r2SCAN meta-GGA run on non-crystalline InGaZnO4 formed by cooling at 270 kelvin per picosecond, Ga atom (with a share of the trapped electrons; neighbours O at 1.86, 1.87 and 1.95 Å; nearest metal Zn at 2.64 Å; 1.52 Å from the defect) at an O vacancy (charge 0; the missing O was bonded to 1 In, 2 Ga and 1 Zn; nearest metals Ga at 1.5 Å, Zn at 1.7 Å, Ga at 2.4 Å, In at 2.5 Å and In at 3.5 Å) (remark: not checked against measurements; a learned potential made the glass; with the core hole its sign may differ) finished: initial-state gallium 1s core-electron binding energy minus its mean value in the film without defects = -0.10 eV, initial-state contribution to the Ga 1s binding energy shift, referenced to the same atom with no defect present = -0.22 eV
RPBE//rev-vdW-DF2 run on H2* + I* → HI* + H* on the mixed aluminum–scandium-terminated (111) surface of Al3Sc (remark: a lower path, on which other bonds change too, may exist) finished: barrier height from the separately adsorbed reactants = 1.54 eV
r²SCAN ΔSCF on r²SCAN+rVV10 geometries run on hydroxylated α-Al2O3(0001), with 15.3 bridging OH per nm², surface Al atom (bonded to 5 O; 1.4 Å below the adsorbate-free surface's top heavy atom) beside intact adsorbed WF6, coverage 0.73 per nm² (remark: its lab check passed, but had no case like this; a bond of the surface opens) finished: Al 2p3/2 CLS relative to the substrate component = 0.49 eV, initial-state contribution to the Al 2p3/2 core-level shift relative to the substrate peak = 0.30 eV, Al 2p3/2 final-state shift vs. the substrate line = 0.19 eV
optB88-vdW//r²SCAN+rVV10 run on OH-terminated amorphous SiO2 (4.1 OH nm⁻²), reaction Mo(CO)6 → Mo(CO)5* + CO at a full inhibitor layer of 2,2,6,6-tetramethyl-3,5-heptanedione (enol) (bound by Hthd + OH* → C11H19O2* + H2O; 1.4 per nm²), 1.45 nm² cell (remark: not checked against measurements; one patch of a glass that a learned potential made; the reference layer relaxed to a lower form; the slab has a lower form) finished: ΔE_rxn (separated reactants → adsorbed products) = 0.50 eV
PBE0-D3(BJ)//ωB97X-D3(BJ) run on gas-phase reaction e + Ga(OH) → OH⁺ + Ga + 2e (remark: not checked against measurements) finished: E_th (thermochemical, 0 K) = 17.50 eV
r²SCAN with semicore states run on amorphous In-Ga-Zn oxide (In:Ga:Zn = 2:3:1), O atom (bonded to 2 In, 1 Ga and 1 Zn at 1.88 to 2.21 Å), defect-free, quenched sample 2 (remark: such values missed their lab check; a learned potential made the glass) finished: ¹⁷O quadrupole coupling C_Q (eQV_zz/h) = 2.44 MHz
PW6B95-D3(BJ)//ωB97X-D3(BJ) run on gas-phase reaction SiCl3(CH2CH2CH3) + SiH3NHSiH3 → SiCl2(N(SiH3)2)(CH2CH2CH3) + HCl, second reactant: a molecular model of an imide bridge; surface modeled: silicon nitride (remark: not checked against measurements) finished: reaction enthalpy ΔH_r (298 K) = 11.2 kJ/mol
scalar-relativistic Hartree-Fock run on single gas-phase pair of neutral He and Ta atoms, lowest electronic state found, relative to the separate atoms (remark: not checked against measurements; lacks spin-orbit coupling, which matters here) finished: interaction potential at an internuclear distance of 2 Å = 0.538 eV, interaction potential at an internuclear distance of 2.2 Å = 0.429 eV, interaction potential at an internuclear distance of 2.4 Å = 0.374 eV, interaction potential at an internuclear distance of 2.6 Å = 0.278 eV, interaction potential at an internuclear distance of 2.8 Å = 0.196 eV, interaction potential at an internuclear distance of 3 Å = 0.135 eV
transition-state theory on PBE0-D3(BJ) with Lindemann falloff run on gas-phase reaction vtms → Si(CH2)(CH3)(CHCH2) + CH4, vtms: vinyltrimethylsilane, SiC5H12 (remark: the same calculation in ωB97M-V missed its lab check on main-group rates) finished: common logarithm of the gas-phase rate coefficient in s⁻¹ at 300 °C, N2 pressure 100 Pa = -19.0
HSE06 + one-dimensional multiphonon theory run on monoclinic HfO2, Pd_Hf, net spin 2 μB at charge +2 and 1 μB at charge +1 (remark: the host also self-traps holes; such values missed their lab check badly, and real capture can be far faster) finished: hole-capture cross section of the +1 charge state at 300 K, direct multiphonon process = 1.7e-19 cm², hole-capture cross section of the +1 charge state at 150 K, direct multiphonon process = 2.5e-21 cm², hole-capture cross section of the +1 charge state at 450 K, direct multiphonon process = 1.2e-18 cm², C_p (300 K, direct multiphonon capture, defect charge q = +1 before capture) = 1.1e-12 cm³/s, E_a(σ_p) near 300 K, q = +1 before capture = 0.14 eV
HSE06 on r²SCAN geometries run on one Ga interstitial in phosphorus-doped silica glass with one P per eight Si, charge +1, Fermi level at mid-gap, mean over cells' lowest sites (remark: not checked against measurements; the glass is a bond-switching model) finished: solution energy relative to a free Ga atom = -2.29 eV
r²SCAN+rVV10 run on polar o-phase (Pca21) ZrO2 (001) film with 8 layers of metal ions and vacuum on both sides, polar axis c, with 2 × (O replaced by 2 F) on each face per 27 Å² cell, faces named by its polarization as cut (remark: not checked against measurements; the film left that phase as it relaxed, and what it became depends on the search) finished: effective coordination number in cation layer 7, counted from the positively polarized surface = 6.7, effective coordination number in cation layer 8, counted from the positively polarized surface = 6.9
B2GP-PLYP-D3(BJ)//ωB97X-D3(BJ) run on the gas-phase dissociative ionization e⁻ + Ta(O)Me → TaO⁺ + CH3 + 2 e⁻ (remark: not checked against measurements) finished: E_th (thermochemical, 0 K) = 10.44 eV
HSE06 hybrid DFT run on B-Ta2O5 in C2/c, P on O's site, on the 8f site with 2 Ta neighbours at a mean 1.92 Å finished: nearest-neighbor P-O distance (charge state +7) = 1.54 angstrom, displacement of P from the lattice site in charge state +7 = 1.88 angstrom, nearest-neighbor P-O distance (charge state +5) = 1.55 angstrom, displacement of P from the lattice site in charge state +5 = 1.52 angstrom, nearest-neighbor P-O distance (charge state +3) = 1.60 angstrom, displacement of P from the lattice site in charge state +3 = 1.40 angstrom
HSE06 (relaxed in HSE06) run on N2 molecule at an interstitial site in amorphous InGaZnO with an In:Ga:Zn ratio of 3:2:1, at a site beside a void where it rests at charge 0 as an N2 molecule, with N bonded to no metal, and N bonded to no metal, Fermi level at the conduction band minimum, against N2 gas (remark: a learned potential made the glass; not checked against measurements; without dispersion; one site in one model) finished: formation energy at charge 0 = 1.82 eV
PBE0-D3(BJ)/SMD//B3LYP-D4 run on the aqueous cleavage of the Si-O bond of SiF3-OSi(NH2)3 (a cluster model of silicon oxynitride) by water (helped by H3PO4), 3 further explicit waters, etchant at 1 mol/L, an alternative to the lowest path found, associative path (remark: this method missed its lab check; rough, as a constrained structure stands in for a saddle) finished: effective activation Gibbs energy at 25 °C (maximum rise above the lowest preceding minimum, reactants included) = 43.8 kJ/mol
r²SCAN+rVV10 run on bare (100) face of TiN, tetrakis(dimethylamido)zirconium adsorbed on a full inhibitor layer of butanethiol (bound by BuSH → C4H9S* + ½ H2; 5.6 per nm²), less one molecule per cell,, 1.78 nm² cell (remark: its electronic state is in doubt; the reference layer relaxed to a lower form) finished: shortest N–H distance between the molecule and an inhibitor (N in the molecule, H in the inhibitor) = 2.60 angstrom, Zr height of the precursor above the pristine layer's top heavy atom = 3.2 angstrom, q_Bader of the adsorbed molecule = 0.02 e
DD-RSH-CAM run on tetragonal BaTiO3 in P4mm, Zn on Ba's site (remark: the perfect host is probably unstable at 0 K; a further charge may be stable) finished: lowest stable charge state = 0.00 e
PBE0-D3(BJ)//ωB97X-D3(BJ) run on gas-phase dissociation MeCN → CH2CN + H, parent molecule: acetonitrile (remark: not checked against measurements) finished: energy required to break the bond at T = 0 K = 3.90 eV
r²SCAN+rVV10 run on bulk CoCl2 in R-3m, etch reaction CoCl2(s) + TMEDA(g) → CoCl2(TMEDA)(g) (TMEDA = tetramethylethylenediamine) finished: overall energy of reaction per atom etched = -0.08 eV
optB88-vdW//rev-vdW-DF2 run on dissociation of adsorbed CH into C and H adatoms on the Si-terminated TaSi2(10-12) surface (remark: the same calculation in rev-vdW-DF2 missed its lab check; the surface itself rearranges) finished: energy barrier for the surface reaction from the adsorbed initial state = 1.49 eV
r²SCAN + Landauer transport run on fcc Cu(111) / ~10 Å melt-quenched Ti2ON / fcc Cu(111) junction, mean of 3 small samples, listed from the bottom up, close-packed rows parallel, the two leads aligned (remark: this method missed its lab check on sharp joins of pure metals; a learned potential made the glass) finished: specific resistance (resistance × area) = 4.43 fΩ m²
r2SCAN meta-GGA run on F at the coincidence boundary between W (001) and TiN (001), substituting on the most open W site, one solute atom per 0.80 nm², matched at 8:9 surface cells, rotated by 45°, TiN strained by -0.2% and -0.2% (remark: not checked against measurements; an idealized interface, with no sites tried inside the TiN; the solute relaxes over 1 Å off that site) finished: segregation energy relative to a substitutional site in bulk W (negative = favorable segregation) = -2.73 eV
PBEsol on rescaled r²SCAN geometries run on NiSi2 in Fm-3m, #225, unsupported 1.14-nm-thick nanosheet with (110) faces, made, 6 atomic layers (remark: not checked against measurements) finished: per-atom excess energy E_exc vs. bulk (0 K) = 0.188 eV atom⁻¹, excess energy per unit nominal surface area at 0 K = 1.32 J/m^2